At the r2SCAN+rVV10 level, PaOCl (C2/m) shows an absolute value of eQV_zz/h at the chlorine nucleus of 0.809 MHz and a position of the highest-frequency peak in the chlorine NQR spectrum of 0.420 MHz.

According to r2SCAN, La2YCuS5 (Pnma) has an electron effective mass m* of 0.73 mₑ.

According to r2SCAN, PrVGe3 (P63/mmc) has a lightness (L*) of 80, a color coordinate a* of 0.00, a color parameter b* of 1 and a metric chroma C*_ab of 1.

According to r2SCAN, La2RuRh4B4 (Fmmm) has a 450 nm reflectance of 47 %, a 550 nm reflectance of 54 %, a 633 nm reflectance of 55 % and a 650 nm reflectance of 55 %.

At the r2SCAN+rVV10 level, Cs2Mg3GeAs4 (C222) shows a NN Ge–As separation of 2.51 Å, a NN Mg–As separation of 2.63 Å and a NN Cs–As separation of 3.74 Å.

According to r2SCAN, KSi (P-43n) has an E_form of -0.14 eV per atom.

At the r2SCAN+rVV10 level, NaTlCdTe2 (C2/m) shows an occupied Te 5s band centre relative to the VBM of -10.63 eV, a per-atom electron population of the occupied Te(5p) states of 4.9 and an occupied Te 5p band centre relative to the VBM of -1.88 eV.

According to r2SCAN, Li2NpSe3 (Cmmm) has an energy separation to the next valence band of the same spin of 0.26 eV.

At the r2SCAN level, PuSn3 (Pm-3m) shows a mean net atomic charge of Pu from Bader analysis of 1.12 e and a mean net atomic charge of Sn from Bader analysis of -0.37 e.

According to r2SCAN+U, Ca2FeRhO6 (P21/c) has an average QTAIM atomic volume of Ca of 11.2 Å^3, an average QTAIM atomic volume of Fe of 7.3 Å^3, an average QTAIM atomic volume of Rh of 10.1 Å^3 and an average QTAIM atomic volume of O of 12.1 Å^3.

According to r2SCAN, CaCuAs (P63/mmc) has an electron effective mass m* of 0.77 mₑ.

At the r2SCAN level, LaPdPtGa (P-3m1) shows an average QTAIM atomic volume of La of 21.5 Å^3, an average QTAIM atomic volume of Pd of 21.1 Å^3, an average QTAIM atomic volume of Pt of 24.0 Å^3 and an average QTAIM atomic volume of Ga of 16.2 Å^3.

At the r2SCAN+rVV10 level, LaAgSe2 (P-421m) shows a NN Ag–Se separation of 2.75 Å and a NN La–Se separation of 2.95 Å.

At the HSE06 level, KNaPuF6 (P-31c) shows a theoretical minimum direct energy gap of 3.97 eV.

At the r2SCAN + SOC level, Rb4PbO3 (Pbca) shows a valence-band spin splitting Δ_v of 0.00 meV, a VB spin-splitting coefficient α of 0.00 eV Å, a conduction band spin-splitting energy of 0.00 meV and a spin-splitting coefficient α_CB of 0.00 eV Å.

According to r2SCAN, LiMgGaF6 (P42nm) has an in-plane (ab) hole effective mass of 3.3 mₑ and a m_h* along c of 4.2 mₑ.